Calculated properties

According to SevenNet-l3i5+D3(BJ) (machine-learned potential), BaCaPF (space group P4/nmm) has a polycrystalline shear modulus in the Voigt-Reuss-Hill approximation of 18.26 GPa, a Hill Young's modulus E_H of 46.79 GPa, an elastic stiffness constant C11 of 78.23 GPa, an elastic stiffness constant C12 of 7.13 GPa, an elastic stiffness constant C13 of 23.11 GPa and an elastic stiffness constant C33 of 57.80 GPa. According to DFT-PBEsol, Mg₂PbGeBi₄ (space group I-4) has an average volume per atom of 36 A^3/atom. In experiments on unstrained AuAl2 (Fm-3m), the band gap is 0 eV (a metal, no gap). According to hybrid DFT (HSE06), purple plague (AuAl₂) (space group Fm-3m) (-1.2% biaxial strain in the (001) plane) has a theoretical band gap of 0.0 eV. At the DFT-PBEsol level, In₄NAs₃ (space group R3m) (-0.8% biaxial strain in the (0001) plane) shows an average DOS within approximately ±0.2 eV of the Fermi level of 0.109 states/eV per atom, an E(ε) − E(0) of 1.126 meV atom⁻¹ and an avg. in-plane stress (+ = tension) of -0.917 GPa. According to DFT (r2SCAN), Ag₂ZnSiSSe₃ (space group Cm) (-0.8% biaxial strain in the (100) plane) has an E(ε) − E(0) of 0.890 meV atom⁻¹ and an avg. in-plane stress (+ = tension) of -0.761 GPa. According to SOGGA, KAgCaSeS (space group P-1) has a formation energy from the elements of -1.1 eV/atom. At the hybrid DFT (HSE06) level, Mo₃RhPt₂ (space group P4/mmm) shows a theoretical band gap of 0.0 eV. In the lab, CaMoO4 (tetragonal 4/m, I41/a) shows a density of 4255 kg/m³ (single crystal). At the DFT (r2SCAN) level, CaMoO4 (space group P4/nbm) shows a density of 4.327 g/cc, an average nearest-neighbour interatomic distance of 1.894 angstrom, a lattice constant a of 5.572 angstrom, a c of 4.945 angstrom and a mean distance between the calcium site and the 6 closest atoms of 2.452 angstrom. According to MACE-MPA-0 (machine-learned potential), Heusler MnFe₂Si (+1.2% shear strain between [110] and [001]) (remark: without LO-TO splitting) has a highest Γ-point phonon frequency of 308 cm⁻¹. At the optPBE-vdW level, orthorhombic SiS₂ (space group Ibam) (+3% uniaxial strain along [100], other dimensions held) shows an E(ε) − E(0) of 0.592 meV atom⁻¹ and an axial stress under uniaxial loading (tensile positive) of 0.351 GPa. At the hybrid DFT (HSE06) level, TiSi2-type RuAl₂ shows a longest Al–X distance (X = first-shell neighbor) of 2.732 angstrom. According to DFT-PBEsol, InGa₅P₄As₂ (space group P1) has a harmonic mean of the directional hole effective masses of 0.153 m0, a polycrystalline shear modulus in the Voigt-Reuss-Hill approximation of 45.29 GPa, a Hill Young's modulus E_H of 113.3 GPa, a Poisson's ratio from the Hill-averaged bulk and shear moduli of 0.251 and a hardness (Vickers, empirical estimate) of 6.839 GPa. According to LDA+U, CuAl₂AsSe₂ (space group I-4m2) has a Debye temperature from elastic wave velocities of 324.1 K. At the DFT (r2SCAN) level, Zn₄Se₃Te (space group R3m) shows a frequency of the lowest Γ-point optical mode (negative values denote imaginary frequencies) of 39.00 cm⁻¹. At the hybrid DFT (HSE06) level, CaLaCu (space group Cmcm) (remark: without LO-TO splitting) shows a highest Γ-point phonon frequency of 156 cm⁻¹. At the PET-OMAD-S (machine-learned potential) level, NaPSSe₂ (space group Immm) shows an average volume per atom of 26 A^3/atom. At the MACE-MPA-0 (machine-learned potential) level, Mg₂Pb₂SnS₅ (space group R3m) (-2.4% uniaxial strain along [0001]) shows an average volume per atom of 23 A^3/atom. At the hybrid DFT (HSE06) level, CaSnSe₂ (space group R-3m) shows a theoretical band gap of 1.4 eV. According to hybrid DFT (HSE06), CsAuPbTe₂ (space group Cmme) (on the lattice of CsAuCdTe2) has an average nearest-neighbour interatomic distance of 2.965 angstrom and a mean distance between the lead site and the 4 closest atoms of 3.144 angstrom. According to DFT-PBEsol, Ta₂WVC₄ (space group Amm2) has an average DOS within approximately ±0.2 eV of the Fermi level of 0.707 states/eV per atom, a polycrystalline shear modulus in the Voigt-Reuss-Hill approximation of 165.4 GPa, a Hill Young's modulus E_H of 423.0 GPa, a Poisson's ratio from the Hill-averaged bulk and shear moduli of 0.279, a v_L (polycrystal) of 6.514 km s⁻¹ and a speed of sound (shear waves, polycrystal) of 3.609 km s⁻¹. Experiment gives Li2Te (Fm-3m) a formation enthalpy of -85 kcal/mol (298 K). At the DFT-PBEsol level, Li₂Te (space group P4/nmm) shows a formation energy from the elements of -1.0 eV/atom. At the DFT (r2SCAN) level, CsRbK₂ZnAs₂ (space group R3m) (remark: without LO-TO splitting) shows a highest Γ-point phonon frequency of 330 cm⁻¹. According to mTASK, HgCdZn2Te4 (space group P-4m2) has a harmonic mean of the directional hole effective masses of 0.219 m0. At the PET-OMat-S (machine-learned potential) level, TiSiC2 (space group R3m) shows a formation energy from the elements of -0.1 eV/atom. According to MACE-MPA-0 (machine-learned potential), Rb₂LiInBr₂Cl₄ (space group P-1) has a formation energy from the elements of -1.7 eV/atom. Experiment gives BaO2 (I4/mmm) a static permittivity of 10.7 (298 K, at 2 MHz). At the r²SCAN+D3(BJ)-ATM level, CaC2-type BaO₂ shows an ε(0) of 14. According to MACE-MPA-0 (machine-learned potential), Nb₂PtSi₂ (space group Immm) (remark: without LO-TO splitting) has a highest Γ-point phonon frequency of 437 cm⁻¹. According to PBEsol on HSE06 bands + spin-orbit coupling, CdAlAsSe (space group R3m) (-2% biaxial strain in the (0001) plane) has an isotropically averaged electron mobility μ_e at 300 K of 1164 cm²/Vs, an average electron mobility in the strained plane at 300 K of 1054 cm²/Vs, an electron mobility μ_e normal to the strain plane at 300 K of 1384 cm²/Vs, an orientation-averaged mobility of holes at 300 K of 168.0 cm²/Vs, a μ_p (∥ strained plane, avg., 300 K) of 215.9 cm²/Vs and a μ_h (300 K, perpendicular to the strained plane) of 72.20 cm²/Vs. At the rMS-RPBEl level, Ti₄Ta₄SiGe₃ (space group Amm2) (remark: doubtful: it includes the strain energy of another functional's geometry) shows a formation energy from the elements of -0.5 eV/atom. At the r²SCAN+SOC level, VSnSSe₃ (space group Cm) shows an average DOS within approximately ±0.2 eV of the Fermi level of 0.273 states/eV per atom, a maximum site-projected spin moment of 1.393 Bohr magnetons and a largest magnitude of the atomic orbital moment μ_L of 0.033 Bohr magnetons. At the HSEsol level, TaB (space group Cmcm) (+1.6% biaxial strain in the (001) plane) shows a frequency of the lowest Γ-point optical mode (negative values denote imaginary frequencies) of 161.3 cm⁻¹. According to hybrid DFT (HSE06), Pb₃SnSTe₃ (space group R3m) (+1% uniaxial strain along [0001]) (remark: without LO-TO splitting) has a highest Γ-point phonon frequency of 185 cm⁻¹.